Computed values

[HSE06 on r²SCAN geometries] Fd-3m Ge with [Zn_Ge] = 1.4×10²¹ cm⁻³ (3.12% of lattice sites), periodic array of neutral dopants, at the undoped r2SCAN lattice, no spin-orbit coupling, conduction band edge taken at L (remark: not checked against measurements): VBM position above EF in the charged, jellium-compensated undoped cell with the same hole count = 0.741 eV
[optB88-vdW//rev-vdW-DF2] reaction Rh(EtCp)(chd)* + O* → Rh(cyclo[CH2CHCHCHCHCH])(EtCp)* + OH* on Rh(211) precovered with 7.9 O per nm², 1.78 nm² cell, chd: 1,3-cyclohexadiene (remark: the same calculation in rev-vdW-DF2 missed its lab check on clean surfaces' barriers; the layer rearranges into a higher form than its reference, and a lower one may exist; an adsorbate's ring lies on the surface, and has nearly left its metal; the surface itself rearranges; the barrier may be too low, as DFT didn't follow the whole path): activation energy relative to the separately adsorbed reactants = 0.52 eV
[ωB97M-V//ωB97X-D3(BJ)] the gas-phase protolysis Ru(MeCp)2 + CH3OH → Ru(CH3O)(MeCp) + MeCpH, MeCpH: 1-methylcyclopentadiene (remark: this method missed its lab check on activation energies; the saddle lies below the separated products): ΔH‡ (298 K, singlet path, vs. separated reactants) = 199.9 kJ mol⁻¹
[r²SCAN on r²SCAN+rVV10 geometries] hydroxylated monoclinic HfO2(-111), with 2.3 terminal OH and 2.3 bridging OH per nm², Cl atom (bonded to W; accepting an H bond from O; one of 2 alike) of intact adsorbed WCl6, coverage 0.76 per nm² (remark: at best metastable, as a reacted form is lower; a bond of the surface opens; less sure, as electrons probably drifted into a level that the hole pulls down): Bader charge on core-ionised Cl, counting the hole's positive charge = 0.09 e, adsorbate Bader electron gain in the core-hole state (overstates charge transfer) = 0.24
[HSE06 on r²SCAN geometries] a-InGaZnO (In:Ga:Zn = 5:1:3), O atom (bonded to 3 In and 1 Zn; 3.17 Å from the defect) at interstitial H (charge -1; as a hydroxyl; nearest metals Zn at 2.6 Å, In at 2.6 Å, Ga at 2.6 Å, Zn at 2.6 Å and Ga at 2.7 Å) (remark: such values missed their lab check; a learned potential made the glass; it may ionize in a larger cell; metals trap two of the electrons, and in HSE06 such forms are almost never as stable as charge +1; includes a lasting rearrangement of the glass): C_Q (e²qQ/h) of ¹⁷O = 2.42 MHz
[HSE06-D3(BJ)//r²SCAN+rVV10 with a CCSD(T) cluster correction] (0001) surface of β-Si3N4 terminated by OH (6.0 nm⁻²) and NH (6.0 nm⁻²), etch step (*N)2(*NH)Si(OH) + HF(g) + H2O(g) → (*N)(*NH)SiF(OH) + *NH + H2O(g) (HF breaking the Si-N back bond (to *N), with H2O as the proton's relay), 1.50 nm² cell (remark: not checked against measurements; the surface is metastable, as it has a lower form): E_coads (both molecules before reaction, negative when bound) = -1.05 eV, energy of reaction for infinitely separated reactants and products = 0.06 eV, energy of the adsorbed products relative to the separated reactants = -0.42 eV
[DFT (r2SCAN)] diffusion of the interstitial C in bulk CoSi2 (remark: this method missed its lab check; the defect's lowest form includes an antisite, and might come apart; some host atoms leave their sites in the lowest form): energy barrier for migration = 1.52 eV
[PBE0-D3(BJ)/SMD//B3LYP-D4] aqueous-phase reaction of HF2⁻ with Si(OH)3-SiF3 (Si cluster model) that breaks the Si-Si bond, 3 further explicit waters, etchant at 1 mol/L, associative path (remark: this method missed its lab check): Gibbs energy of activation at 25 °C taken as the largest increase from the reactants or any preceding minimum = 31.9 kJ mol⁻¹, log10 of the pseudo-first-order Eyring rate constant per bond in s⁻¹ at 25 °C and 1 mol/L etchant = 7.2
[ωB97X-D3(BJ)] gas-phase adduct of Al(CH3)2Cl with PH3 preceding protonolysis to Al(CH3)2(PH2) and HCl, singlet: H–Cl separation for the bond created by the reaction = 3.59 Å, Mayer bond order (MBO) of the H–Cl bond created during the reaction = 0.00
[DFT (r2SCAN)] non-crystalline In-Zn oxide of metal composition In:Zn = 2:1, H on metal at two interstitial H from a split H2 (charge 0) (remark: such values missed their lab check, which had only other elements; a learned potential made the glass): average absolute value of C_Q(²H) across 4 sites = 0.041 MHz, smallest absolute ²H quadrupole coupling constant C_Q among 4 sites = 0.031 MHz, ²H nuclear quadrupole coupling constant C_Q (absolute value, maximum over 4 sites) = 0.058 MHz, ²H NQCC (C_Q) magnitude scatter (1σ, N = 4 sites) = 0.012 MHz
[DFT (r2SCAN)] Ti2AlN (P63/mmc), In_i migration: m_In, lowest-energy state = 0 μB, relaxation volume Ω_rel of the lowest-energy state = 17.2 Å^3, d_min(In-Ti) in the lowest-energy configuration = 2.84 Å, d_min(In-Al) in the lowest-energy configuration = 3.00 Å
[PBEsol ΔSCF on r²SCAN+rVV10 geometries] clean (110) surface of GaAs, C atom (bonded to H, 2 C and Co; one of 5 alike) of intact adsorbed CoCp(CO)2, coverage 0.74 per nm² (remark: not checked against measurements; less sure, as electrons probably drifted into a level that the hole pulls down): core-level C 1s binding-energy shift (relative to C bonded to H, 2 C and Co in gaseous CoCp(CO)2) = -0.38 eV
[transition-state theory on RPBE with r²SCAN+rVV10's prefactor] single Au adatom on Ta(110) with both in-plane lattice constants reduced by 1.5% (remark: not checked against measurements): surface-diffusion hop rate per path, lowest-barrier direction, 25 °C = 1.4e+06 s⁻¹, surface-diffusion hop rate per path, lowest-barrier direction, 100 °C = 2e+07 s⁻¹, surface-diffusion hop rate per path, lowest-barrier direction, 250 °C = 4.3e+08 s⁻¹, surface-diffusion hop rate per path, lowest-barrier direction, 400 °C = 2.3e+09 s⁻¹
[DFT (r2SCAN)] interstitial oxygen near the interface between amorphous HfO2 and the underlying amorphous InGaZn4O7, 0.1 Å into the amorphous HfO2 from interface 2, bonded to 1 O at charge +2, bonded to 2 Hf + 1 In at charge -2 (remark: one site in one model; the glass itself may hold the carrier; the defect moves or rebonds away from this site; not converged with the cell's size; the same calculation in HSE06 missed its lab check): (0/-2) charge transition level above the VBM of amorphous InGaZn4O7 = 0.74 eV
[DFT (r2SCAN)] a-InGaZnO (In:Ga:Zn = 1:3:6), Zn atom (bonded to 4 O; to 5 O without the defect; 3.51 Å from the defect) at an O vacancy with one H 4.2 Å away (charge -1; as H on metal; the missing O was bonded to 1 Ga and 3 Zn; the metals nearest to the vacant site are Zn at 1.4 Å, Zn at 1.4 Å, Zn at 1.6 Å, Zn at 3.4 Å and Zn at 3.4 Å) (remark: not checked against measurements; a learned potential made the glass; metals trap two of the electrons, and in HSE06 such forms are almost never as stable as charge +1; without the cell's charged background, about 0.2 eV higher per unit of positive charge; with the core hole its sign may differ): initial-state Zn 1s core-level binding energy shift relative to the Zn average in the defect-free film = 0.15 eV, Zn 1s binding energy shift in the initial-state approximation, relative to the same atom without the defect = 0.13 eV
[HSE06 on r²SCAN geometries] amorphous Ga-Zn oxide (Ga:Zn = 5:1), O atom (bonded to 2 Ga and 1 Zn; 3.14 Å from the defect) at interstitial H (charge +1; as a hydroxyl; nearest metals Ga at 2.5 Å, Ga at 2.6 Å, Ga at 2.6 Å, Ga at 2.7 Å and Ga at 3.3 Å) (remark: such values missed their lab check; a learned potential made the glass; includes a lasting rearrangement of the glass): C_Q (e²qQ/h) of ¹⁷O = 3.96 MHz
[RPBE//rev-vdW-DF2] elementary step CHNH2* → CHNH* + H* at the Al/Ru-terminated (110) surface of RuAl: intrinsic activation energy of the surface step, from the adsorbed reactant = 0.98 eV
[HSE06+D3(BJ)] an S vacancy with added H near the interface of amorphous HfO2 on monolayer MoS2, 1.5 Å into the monolayer MoS2 from interface 1 (remark: one site in one model; the passivant doesn't stay bonded at the defect; its depth differs with its charge): spin-only total magnetic moment of the supercell, charge state +1 = 0.00 μB, nearest-neighbor distance of the H atom, to O, charge state +1 = 0.966 Å, partial charge of the hydrogen atom from intrinsic atomic orbitals, charge state +1 = 0.35 e
[DFT (PBEsol)] silicon (111) surface terminated with one OH group per outermost atom, band of the Si-O stretch of OH bonded to Si (mixed with the motion of the slab's own bonds; the lower in wavenumber of 2 such; 7 modes per cell) at the reacting site before the step O-H* + HfCl4 → O-HfCl3* + HCl, 1.2 nm² cell (remark: an idealized termination): d_avg of the bonds involved in the stretching mode = 1.680 Å
[hybrid DFT (HSE06)] 2H-MoS2 (P63/mmc), Re on Mo's site next to interstitial H, 2H polytype, at the measured lattice, charge 0, Cs symmetry: H-S bond distance at the defect site = 1.381 Å
[optB88-vdW//rev-vdW-DF2] the reaction SiF2N(CH3)2* → SiFN(CH3)2* + F* on Si-terminated HfSi(210) (axes b < c < a) (remark: not checked against measurements): ΔE_rxn (species adsorbed separately) = -0.19 eV
[B3LYP-D4/C-PCM] the second transition state in the aqueous cleavage of the Si-O bond of Si(CH3)2F-OSiH3 (a cluster model of a low-k organosilicate) by water (helped by H3PO4), 3 further explicit waters, etchant at 1 mol/L, associative path; at this point: Si-O breaks and 2 H transfers: d(Si–O) for the bond to the leaving group = 1.943 Å, magnitude of the imaginary wavenumber = 687 cm⁻¹
[DFT (r2SCAN)] O vacancy near the interface of HfO2/SiO2 on Si(001) (model 2), 4.6 Å into the amorphous HfO2 from interface 3, the second interface of SiO2 with HfO2, at a site bonded to 3 Hf (remark: one site in one model; one charge is only metastable; the glass itself may hold the carrier; a lower structure may be missing; the same calculation in HSE06 missed its lab check): trap energy ET − EV for the +2/0 transition, referenced to the Si valence band = 1.17 eV
[G0W0@ωB97X-D3(BJ)//ωB97X-D3(BJ)] gaseous WO2(NEtMe)2, name: bis(ethylmethylamido)dioxotungsten (remark: not checked against measurements): binding energy of occupied level 1, counted from the highest, with levels of like energy grouped = 8.5 eV, binding energy of occupied level 2, counted from the highest, with levels of like energy grouped = 9.7 eV, binding energy of occupied level 3, counted from the highest, with levels of like energy grouped = 10.4 eV, binding energy of occupied level 4, counted from the highest, with levels of like energy grouped = 10.8 eV, binding energy of occupied level 5, counted from the highest, with levels of like energy grouped = 11.9 eV, binding energy of occupied level 6, counted from the highest, with levels of like energy grouped = 12.2 eV